{"formula": "OH on a clean silicon (100) surface, p(2×2) reconstruction with asymmetric (buckled) dimers", "case": "molecular adsorption, coverage 0.85 nm⁻²", "xc": "HSE06-D3//r2SCAN+rVV10", "remark": "the same calculation in r2SCAN+rVV10 missed its lab check", "E_slab+ads − E_slab − E_ads,free [eV]": -4.40}
{"formula": "atomic Cl adsorbed on α-cristobalite SiO2(101) with 4.9 Cl per nm²", "case": "coverage of 0.61 × 10¹⁴ cm⁻²", "xc": "HSE06-D3//r2SCAN+rVV10", "remark": "not checked against measurements", "E_slab+ads − E_slab − E_ads,free [eV]": -0.31, "adsorption energy using one-half the total energy of free Cl2 as the zero [eV]": 1.01}
{"formula": "tBuCOOH adsorbed on hydroxylated α-Al2O3(0001), with 15.3 bridging OH per nm²", "case": "coverage 0.73 per nm², intact", "xc": "rev-vdW-DF2//r2SCAN+rVV10", "remark": "not checked against measurements", "E_slab+ads − E_slab − E_ads,free [eV]": -1.03}
{"formula": "CH4/monoclinic HfO2(-111) adsorption system, bare surface", "case": "molecular adsorption, coverage 0.76 nm⁻²", "xc": "RPA@PBEsol//r2SCAN+rVV10", "remark": "not checked against measurements", "E_slab+ads − E_slab − E_ads,free [eV]": -0.20}
{"formula": "HNMe2 adsorbed on fluorinated rutile TiO2(110), with 5.2 terminal F and 5.2 bridging F per nm²", "case": "coverage 0.87 per nm², intact", "xc": "RPBE-D3//r2SCAN+rVV10", "remark": "not checked against measurements; depends on the slab's thickness; the surface is metastable, as it has a lower form", "E_slab+ads − E_slab − E_ads,free [eV]": -0.67}